First-principles data

crystal	space group	system	theory	remark	result
Be3Zn2Si5N10	I-4	-	DFT (r2SCAN)	-	net magnetic moment 0.0 μB per atom
Zr3AcBa2AsO8	P4/nmm	-	G0W0@r²SCAN (with r²SCAN's spin-orbit coupling added)	-	calculated least direct gap by G0W0 with spin-orbit coupling 2.18 eV; calculated excess of the least direct gap over the band gap by G0W0 with spin-orbit coupling 0.03 eV
Ir3CoMo4	Pmm2	-	DFT (r2SCAN)	-	density 14.75 g/cm³; energy above competing phases 56 meV/atom; cohesive energy 6.28 eV/atom; states at Fermi level 0.70 per eV per atom
Sn2Ni	Fm-3m	-	DFT (r2SCAN)	-	formation energy -0.1 eV per atom
MnHgTe3O12	P2	-	r²SCAN+U	-	volume 14 Å³ per atom
PdIn7V7O32S	P1	-	r²SCANh	-	volume 13 Å³ per atom
Co15IrPt56	C2/m	-	DFT (r2SCAN)	-	bulk modulus 250 GPa
SrCo4Si2	P4/nmm	-	DFT (r2SCAN)	-	shear modulus 41 GPa; Young's modulus 97 GPa
Al13Pd7	P3m1	-	DFT (r2SCAN)	-	density 5.65 g/cm³; energy above competing phases 13 meV/atom; cohesive energy 4.47 eV/atom; states at Fermi level 0.20 per eV per atom
PtCd21Se22(001) slab	P-1	-	DFT (r2SCAN)	-	surface energy 0.4 J/m²
Ni6IrZn3Ga2	P1	-	DFT (r2SCAN)	-	shear modulus 70 GPa; Young's modulus 187 GPa
AlLuTeS2	P-3m1	-	HSE06+D3	-	volume 26 Å³ per atom
Sn3Ti4CaO12	P4mm	-	DFT (r2SCAN)	-	net magnetic moment 0.0 μB per atom
Mg3Sr3Sb4(110) slab	I-43d	alternative termination	DFT (r2SCAN)	perhaps lowered by a distortion	surface energy 0.5 J/m²
K3BaTa2W2O12	Pn-3m	-	DFT (r2SCAN)	-	volume 13 Å³ per atom
LiAgAl2Se4	I-4	(101) surface, against: water	band alignment (HSE06, as a correction to r²SCAN+rVV10)	from the mean of two faces 0.5 eV apart; about 0.4 eV less on a face of like energy	margin for making oxygen at pH 7 by HSE06 1.29 eV
GaNi3Si5	Imm2	-	DFT (r2SCAN)	-	formation energy -0.4 eV per atom
MoSn3Te3O2F16	C2	-	hybrid DFT (HSE06)	-	calculated band gap 2.8 eV
Cs6Cu3FeTa2Se4S8	Fddd	-	DFT (r2SCAN)	-	formation energy -1.1 eV per atom
Ru3Cd	P-3m1	-	DFT (r2SCAN)	-	volume 15 Å³ per atom
NiCuO2	R-3m	-	DFT (r2SCAN)	-	shear modulus 44 GPa; Young's modulus 121 GPa
bismuth orthoborate (BiBO3)	P21/c	(100) face	DFT (r2SCAN)	-	ionization potential 6.0 eV
WNaO3(010) slab	Cmcm	-	DFT (r2SCAN)	-	work function 2.6 eV
NpAgO4	Cmmm	temperature: 1000	PET-OMat corrected by r²SCAN, by classical dynamics at 300 K	-	linear thermal expansion at 300 K in dynamics under a potential corrected by DFT 13.5 10⁻⁶/K
K8Zn4Ge4O17	P21	-	DFT (r2SCAN)	-	formation energy -1.8 eV per atom
Ca26GeS27	Fm-3m	-	DFT (r2SCAN)	-	net magnetic moment 0.0 μB per atom
KYZnTe3	Cmcm	-	r²SCAN+rVV10	-	bulk modulus 24 GPa
ZrZnAsN	Pmmn	-	DFT (r2SCAN)	-	formation energy -1.1 eV per atom
TaIn3S4	I-43m	-	DFT (r2SCAN)	-	volume 28 Å³ per atom
Co8NiCu6	P3m1	-	DFT (r2SCAN)	the magnetic order is undecided	net magnetic moment 1.0 μB per atom
PbSn3Mo4O16	Pm	-	DFT (r2SCAN)	-	density 4.73 g/cm³; energy above competing phases 92 meV/atom; cohesive energy 5.25 eV/atom
magnesium phosphide (Mg3P2)	P42/nmc	Li at the Mg position	the study of a defect (r²SCAN, along one configuration coordinate)	-	room-temperature width of the acceptor's emission band 0.33 eV; defect's Huang-Rhys factor 8.7